Simulation summary

When the (001) monoclinic VGe$_2$O$_6$ surface [C2/c] (film thickness 10.4 Å) is calculated with HSE06 hybrid DFT (remark: doubtful: the run may have ended in a false, metastable or unconverged electronic or spin state), the mean density of states in a window of roughly ±0.2 eV centred on E$_F$ is 0.122 states/eV per atom and the spin polarisation near the Fermi level is 100 %.
When the (10-10) surface of Ti6CuGa2 [P-62m] (18.8 Å film) is calculated with r2SCAN meta-GGA, the mean density of states in a window of roughly ±0.2 eV centred on E$_F$ is 1.131 states/eV per atom.
When the (110) orthorhombic NbPdSi surface [Pnma] (film thickness 9.7 Å) is calculated with HSE06 hybrid DFT, the mean density of states in a window of roughly ±0.2 eV centred on E$_F$ is 0.457 states/eV per atom.
We ran HSE12 on Nb5CrMn4 [P4/mmm] and found that its mean density of states in a window of roughly ±0.2 eV centred on E$_F$ is 0.265 states/eV per atom, its spin polarisation near the Fermi level is -25.92 % and its maximum spin magnetic moment on a single atom is 2.053 μ_B.
We ran r2SCAN+rVV10 on La3FeAu [C2/m] and found that its mean density of states in a window of roughly ±0.2 eV centred on E$_F$ is 0.914 states/eV per atom, its spin polarisation near the Fermi level is -13.64 % and its maximum spin magnetic moment on a single atom is 2.471 μ_B.
When the (100) surface of TiRhPtZn [I-4m2] (6.0 Å film) is calculated with DFT (PBEsol), the mean density of states in a window of roughly ±0.2 eV centred on E$_F$ is 0.910 states/eV per atom.
When the (001) cubic NbSi surface [P2$_1$3] (film thickness 7.5 Å) is calculated with HSE06 hybrid DFT, the mean density of states in a window of roughly ±0.2 eV centred on E$_F$ is 0.428 states/eV per atom.
When the (100) monoclinic Sr$_2$InSn surface [P2$_1$/m] (film thickness 18.7 Å) is calculated with OFR2, the mean density of states in a window of roughly ±0.2 eV centred on E$_F$ is 0.568 states/eV per atom.
We ran HSE06 hybrid DFT on the (010) monoclinic Ta$_5$Mo$_3$ surface [C2/m] (film thickness 4.8 Å) and found that its mean density of states in a window of roughly ±0.2 eV centred on E$_F$ is 0.468 states/eV per atom.
When the (100) tetragonal UAsTe surface [P4/nmm] (film thickness 6.1 Å) is calculated with SCAN+rVV10 (remark: doubtful: the cells may be in different spin or electronic states, so their differences needn't come from the stated change), the mean density of states in a window of roughly ±0.2 eV centred on E$_F$ is 0.765 states/eV per atom and the spin polarisation near the Fermi level is 93.25 %.
When the (11$\bar{2}$0) hexagonal CsCoF$_3$ surface [P6$_3$/mmc] (film thickness 9.3 Å) is calculated with DFT (PBEsol), the mean density of states in a window of roughly ±0.2 eV centred on E$_F$ is 1.002 states/eV per atom, the spin polarisation near the Fermi level is -100 % and the maximum spin magnetic moment on a single atom is 2.606 μ_B.
We ran DFT (PBEsol) on tetragonal CaPtAuAl$_2$ [P4/nmm] and found that its mean density of states in a window of roughly ±0.2 eV centred on E$_F$ is 0.508 states/eV per atom, its G$_{Hill}$ is 22.83 GPa, its E$_{VRH}$ is 63.71 GPa, its C11 is 120.8 GPa, its C12 is 76.26 GPa and its C13 is 101.4 GPa.
When a slab model of the (110) surface of Ru$_4$CuAl$_5$ (thickness ≈ 9 Å, indexed as {310} in the underlying cubic cell, Ni substituted for the outermost Ru) is calculated with HSE12s, the mean density of states in a window of roughly ±0.2 eV centred on E$_F$ is 0.290 states/eV per atom.
When the (10$\bar{1}$0) trigonal ZrNbMn$_4$ surface [P$\bar{3}$m1] (film thickness 12.5 Å) is calculated with DFT (PBEsol) (remark: doubtful), the mean density of states in a window of roughly ±0.2 eV centred on E$_F$ is 1.285 states/eV per atom, the spin polarisation near the Fermi level is 0.52 % and the maximum spin magnetic moment on a single atom is 2.984 μ_B.
When Ta2NbAsP2 [Amm2] is calculated with DFT (PBEsol), the mean density of states in a window of roughly ±0.2 eV centred on E$_F$ is 0.172 states/eV per atom, the G$_{Hill}$ is 125.2 GPa, the E$_{VRH}$ is 311.0 GPa, the ν$_H$ is 0.241, the polycrystalline P-wave velocity is 5.997 km/s and the transverse sound velocity v$_t$ of the polycrystalline aggregate is 3.501 km/s.
When the (001) orthorhombic TiNiAs surface [Pnma] (film thickness 10.6 Å) is calculated with r2SCAN meta-GGA, the mean density of states in a window of roughly ±0.2 eV centred on E$_F$ is 0.938 states/eV per atom.
We ran r2SCAN+rVV10 on the (100) tetragonal TiPd$_3$ surface [I4/mmm] (film thickness 5.8 Å) and found that its mean density of states in a window of roughly ±0.2 eV centred on E$_F$ is 0.831 states/eV per atom.
When the (110) tetragonal Cr$_4$Rh$_4$Ni$_5$ surface [I4/m] (film thickness 19.4 Å) is calculated with r2SCAN+rVV10, the mean density of states in a window of roughly ±0.2 eV centred on E$_F$ is 1.025 states/eV per atom, the spin polarisation near the Fermi level is 36.88 % and the maximum spin magnetic moment on a single atom is 3.199 μ_B.
When the (001) monoclinic NiCu$_6$ surface [C2/m] (film thickness 22.5 Å) is calculated with DFT (PBEsol), the mean density of states in a window of roughly ±0.2 eV centred on E$_F$ is 0.416 states/eV per atom.
When the (001) tetragonal HfTaSi surface [I4/mmm] (film thickness 7.2 Å) is calculated with HSEsol, the mean density of states in a window of roughly ±0.2 eV centred on E$_F$ is 0.452 states/eV per atom.
We ran vdW-DF3-opt1 on the (11$\bar{2}$0) trigonal Sc$_2$O surface [P$\bar{3}$m1] (film thickness 6.4 Å) and found that its mean density of states in a window of roughly ±0.2 eV centred on E$_F$ is 1.131 states/eV per atom.
We ran DFT (PBEsol) on the (001) orthorhombic TaNiB surface [Cmcm] (film thickness 6.1 Å) (remark: doubtful) and found that its mean density of states in a window of roughly ±0.2 eV centred on E$_F$ is 0.767 states/eV per atom.
We ran BEEF-vdW on a sheet of NiTa2S6 [C2/m] (2 layers) and found that its mean density of states in a window of roughly ±0.2 eV centred on E$_F$ is 0.154 states/eV per atom.
We ran HISS on the (100) tetragonal CeIr$_2$Sn$_2$ surface [P4/nmm] (film thickness 4.4 Å) and found that its mean density of states in a window of roughly ±0.2 eV centred on E$_F$ is 0.461 states/eV per atom, its spin polarisation near the Fermi level is 5.69 % and its maximum spin magnetic moment on a single atom is 0.978 μ_B.
When the (110) surface of Hf3MnIr2 [P4/mmm] (9.2 Å film) is calculated with DFT (PBEsol), the mean density of states in a window of roughly ±0.2 eV centred on E$_F$ is 0.621 states/eV per atom, the spin polarisation near the Fermi level is -42.31 % and the maximum spin magnetic moment on a single atom is 2.269 μ_B.
We ran r2SCAN meta-GGA on the (001) tetragonal Sr$_2$TcO$_4$ surface [I4/mmm] (film thickness 19.2 Å) and found that its mean density of states in a window of roughly ±0.2 eV centred on E$_F$ is 0.315 states/eV per atom.
We ran vdW-DF3-opt1 on tetragonal Sc$_4$Ge$_2$O [I4/mmm] and found that its mean density of states in a window of roughly ±0.2 eV centred on E$_F$ is 1.070 states/eV per atom.
When the (110) surface of ZrCoNiSn [F-43m] (11.0 Å film) is calculated with TM, the mean density of states in a window of roughly ±0.2 eV centred on E$_F$ is 0.797 states/eV per atom.
When the (110) cubic Ca$_2$PdAu surface [Fm$\bar{3}$m] (film thickness 5.0 Å) is calculated with HSE06 hybrid DFT (remark: doubtful), the mean density of states in a window of roughly ±0.2 eV centred on E$_F$ is 0.410 states/eV per atom.
When the (110) surface of Mn2FeAl3 [P4/mmm] (4.0 Å film) is calculated with vdW-DF, the mean density of states in a window of roughly ±0.2 eV centred on E$_F$ is 0.722 states/eV per atom, the spin polarisation near the Fermi level is -1.94 % and the maximum spin magnetic moment on a single atom is 2.921 μ_B.
We ran r2SCAN meta-GGA on Co3Ni [Pm-3m] and found that its mean density of states in a window of roughly ±0.2 eV centred on E$_F$ is 0.756 states/eV per atom, its spin polarisation near the Fermi level is -66.69 % and its maximum spin magnetic moment on a single atom is 1.966 μ_B.
We ran r2SCAN+SOC on the (110) surface of MgRhCuSn [F-43m] (8.9 Å film) and found that its mean density of states in a window of roughly ±0.2 eV centred on E$_F$ is 0.408 states/eV per atom.